Calculated properties

boron substituted for silicon at the (111) twin boundary in MnP-structured NiSi, solute coverage of one atom per 1.14 nm²
functional: RPBE
remark: not checked against measurements
solute binding energy at the most stable site relative to a substitutional site in bulk NiSi, negative if bound: -0.50 eV